First-principles data

CaSiSe3 (Pm-3m)
functional: WC
volume: 23.0 Å³/atom